Calculated properties

## GaHgSe₂, two-dimensional crystal
PBEsol results
electronic DOS in a window of about ±0.2 eV centered on the Fermi energy: 0.576 states/eV per atom